Computed values

formula	symmetry	system	theory	specific surface energy [J/m2]
Mg4SiAs	Cmmm, #65	(311) facet	r2SCAN meta-GGA	0.41